Compound; Space group; Case; Theory; Remark; Surface energy σ [J m-2]
anti-Ruddlesden–Popper Ca4Bi2O (100) surface; -; film 9.4 angstroms in thickness; r²SCAN; doubtful: it includes the strain energy of another functional's geometry; 0.9
Ni2GeSi; Pmc21; (010) surface, 17.2 Å film; revPBE; doubtful: it includes the strain energy of another functional's geometry; 1.9